DFT results

Calculations on IrSbTe (P2_13) with GGA-PBEsol yield a formation enthalpy of -0.4 eV atom⁻¹.